Rb2PaTaSe6 in P21/c; HSE06; calculated least direct gap: 1.99 eV; calculated band gap with spin-orbit coupling: 1.86 eV
BaCo3O4 in Pmm2; r2SCAN+U; calculated band gap: 1.76 eV
Ba3Tc2O7 in I4/mmm; r2SCAN; net magnetic moment: 0.00 μB per atom
Rb₂SnAs₂ in Ibam; HSE06; formation energy: -0.47 eV per atom
wurtzite BeTe; HSE06; calculated band gap: 2.92 eV [observed: BeTe (F-43m): band gap = 2.8 eV (indirect)]
Ba₃CdSn₂ in P3̄m1; r2SCAN; formation energy: -0.61 eV per atom
ordered KTa₀.₅Nb₀.₅Se₃ in Cm; r2SCAN; net magnetic moment: 0.00 μB per atom
Na₂Ca₂Ta₃O₁₀ in I4/mmm; r2SCAN; density: 6.21 g/cm³; energy above competing phases: 72 meV/atom; cohesive energy: 6.42 eV/atom; states at Fermi level: 0.09 per eV per atom